First-principles data

* orthorhombic Zn$_{2}$Sr$_{3}$Ge$_{3}$ (Cmcm): r²SCAN atomic volume 24.3 Å^3/atom
* ZrMnFe (Amm2): r²SCAN relative change in magnetic moment per unit volumetric strain, (dM/M)/(dV/V) 1.32, B 106 GPa